Simulation summary

PET-OMat-S (machine-learned potential) gives orthorhombic intermetallic NiAu₂CuSn₂ (Immm) (uniaxially strained by +0.75% along [001]) an energy relative to the unstrained cell of 0.318 meV/atom and a uniaxial stress, positive in tension of 0.726 GPa.
DFT (r2SCAN) gives monoclinic Br₂ClHK₄ (P2/m) (ε_biax = +2.25% in the (001) plane) an energy relative to the unstrained cell of 2.402 meV/atom and a mean in-plane stress, positive in tension of 0.521 GPa.
DFT (r2SCAN) predicts that InAlO3 (R3m) (+1% uniaxial strain along [11-20]) has an energy relative to the unstrained cell of 0.687 meV/atom and a uniaxial stress, positive in tension of 2.142 GPa.
DFT-PBEsol predicts that trigonal beryllium zinc telluride BeZnTe₂ (P3m1) (ε_biax = -1.5% in the (0001) plane) has an energy relative to the unstrained cell of 4.432 meV/atom and a mean in-plane stress, positive in tension of -1.881 GPa.
rVV10 gives monoclinic MoSSe (Cm) (ε_biax = +1.5% in the (100) plane) an energy relative to the unstrained cell of 5.955 meV/atom and a mean in-plane stress, positive in tension of 3.136 GPa.
PET-OMat-S (machine-learned potential) gives orthorhombic intermetallic Y₆Zn₃AlGa₂ (Immm) (+3.6% strain along [001], no Poisson relaxation) an energy relative to the unstrained cell of 10.59 meV/atom and a uniaxial stress, positive in tension of 3.938 GPa.
optPBE-vdW predicts that davemaoite (monocalcium silicate) (Pm-3m) (ε_biax = +1.5% in the (110) plane) has an energy relative to the unstrained cell of 6.133 meV/atom and a mean in-plane stress, positive in tension of 7.199 GPa.
hybrid DFT (HSE06) predicts that bcc elemental sodium (ε_biax = -1.5% in the (111) plane) (remark: doubtful: the k-mesh, or the interpolation on it, may be too coarse) has an energy relative to the unstrained cell of 1.023 meV/atom.
DFT (LDA) predicts that AlB2N3 (P3m1) (+2% biaxial strain in the (11-20) plane, other dimensions held) has an energy relative to the unstrained cell of 13.77 meV/atom and a mean in-plane stress, positive in tension of 14.57 GPa.
SevenNet-0 (machine-learned potential) gives tetragonal ordered Mg₀.₅Cd₀.₂₅Zn₀.₂₅O (P-4m2) (uniaxially strained by +1% along [001]) an energy relative to the unstrained cell of 0.200 meV/atom and a uniaxial stress, positive in tension of 0.484 GPa.
DFT-PBEsol predicts that monoclinic K₂SSbScTe₃ (Pm) (uniaxially strained by -2.4% along [001]) has an energy relative to the unstrained cell of 2.351 meV/atom and a uniaxial stress, positive in tension of -1.006 GPa.
BEEF-vdW predicts that orthorhombic hafnium tin oxide HfSnO₄ (Cmmm) (ε_biax = -0.75% in the (100) plane) has an energy relative to the unstrained cell of 2.443 meV/atom and a mean in-plane stress, positive in tension of -3.825 GPa.
SevenNet-l3i5 (machine-learned potential) gives tetragonal strontium manganese oxide Sr₂MnO₄ (I4/mmm) (ε_biax = +2.4% in the (100) plane) (remark: not the ground state) an energy relative to the unstrained cell of 8.828 meV/atom and a mean in-plane stress, positive in tension of 4.245 GPa.
DFT (r2SCAN) predicts that ZnSiPSb (Cc) (+1.5% biaxial strain in the (001) plane, other dimensions held) has an energy relative to the unstrained cell of 5.069 meV/atom and a mean in-plane stress, positive in tension of 2.294 GPa.
r²SCAN-L gives rhombohedral ordered AlAs₀.₄Sb₀.₆ (R-3m) (ε_biax = -3% in the (11-20) plane) (remark: doubtful) an energy relative to the unstrained cell of 14.45 meV/atom.
PET-MAD-S 1.6 (machine-learned potential) gives rhombohedral AlBN₂ (R3m) (ε_biax = +2% in the (0001) plane) an energy relative to the unstrained cell of 11.30 meV/atom and a mean in-plane stress, positive in tension of 10.81 GPa.
DFT (r2SCAN) gives tetragonal ordered Cs₀.₅K₀.₂₅Rb₀.₂₅CaSb (I4mm) (uniaxially strained by -1.5% along [100]) an energy relative to the unstrained cell of 0.975 meV/atom and a uniaxial stress, positive in tension of -0.499 GPa.
SCAN+rVV10 gives ZrSn2S3Se3 (P3m1) (+1.5% uniaxial strain along [11-20], other dimensions held) an energy relative to the unstrained cell of 1.722 meV/atom and a uniaxial stress, positive in tension of 1.750 GPa.
non-SCC DFTB (tight binding) predicts that low cristobalite (silicon(IV) oxide) (ε_biax = +1% in the (100) plane) has an energy relative to the unstrained cell of 0.401 meV/atom and a mean in-plane stress, positive in tension of 0.473 GPa.
WC gives rutile tin(IV) oxide (P4₂/mnm) (ε_biax = +1.5% in the (100) plane) an energy relative to the unstrained cell of 4.400 meV/atom and a mean in-plane stress, positive in tension of 3.869 GPa.
EAM (force field) gives rhombohedral intermetallic AgAl₄ (R-3m) (uniaxially strained by -2% along [11-20]) an energy relative to the unstrained cell of 1.931 meV/atom and a uniaxial stress, positive in tension of -1.942 GPa.
bond-order (force field) gives tetragonal ordered Cd₀.₄Zn₀.₆Te (I-4m2) (under +2.4% shear between [100] and [001]) an energy relative to the unstrained cell of 1.514 meV/atom and a shear stress of 0.662 GPa.
DFT-PBEsol predicts that rhombohedral ordered Mg₀.₅Zn₀.₅O (R3m) (-4.5% strain along [11-20], no Poisson relaxation) has an energy relative to the unstrained cell of 17.25 meV/atom and a uniaxial stress, positive in tension of -10.26 GPa.
DFT-PBEsol predicts that CsCl-type RhIn (Pm-3m) (-3% biaxial strain in the (001) plane) (remark: doubtful) has an energy relative to the unstrained cell of -3.231 meV/atom.
PET-OMAD-S (machine-learned potential) predicts that monoclinic ordered Hg₀.₂Zn₀.₈Se₀.₂Te₀.₈ (Cm) (ε_biax = +1.5% in the (001) plane) has an energy relative to the unstrained cell of 2.359 meV/atom and a mean in-plane stress, positive in tension of 0.878 GPa.
Vashishta (force field) gives 8H-carborundum (uniaxially strained by +3% along [0001]) an energy relative to the unstrained cell of 10.03 meV/atom and a uniaxial stress, positive in tension of 10.29 GPa.
SevenNet-l3i5 (machine-learned potential) gives fluorite calcium difluoride (+2% strain along [110], no Poisson relaxation) an energy relative to the unstrained cell of 2.082 meV/atom and a uniaxial stress, positive in tension of 2.335 GPa.
mBEEF predicts that Ag2HgGeS4 (I-42m) (-2% biaxial strain in the (001) plane) has an energy relative to the unstrained cell of 3.984 meV/atom and a mean in-plane stress, positive in tension of -1.320 GPa.
PET-MAD-S 1.6 (machine-learned potential) predicts that zinc-blende ZnSe (F-43m) (-1.5% uniaxial strain along [111]) has an energy relative to the unstrained cell of 1.788 meV/atom and a uniaxial stress, positive in tension of -1.593 GPa.
DFT-PBEsol gives trigonal Ba₂BrH₃ (P-3m1) (under +4.5% shear between [11-20] and [1-100]) an energy relative to the unstrained cell of 2.937 meV/atom and a shear stress of 1.007 GPa.
SCAN+rVV10 predicts that zinc-blende ZnS (F-43m) (uniaxially strained by -1% along [001]) has an energy relative to the unstrained cell of 0.420 meV/atom and a uniaxial stress, positive in tension of -0.706 GPa.
PET-OMat-S (machine-learned potential) predicts that Ca2Ge (Fm-3m) (-1.5% biaxial strain in the (001) plane) has an energy relative to the unstrained cell of 3.746 meV/atom and a mean in-plane stress, positive in tension of -1.277 GPa.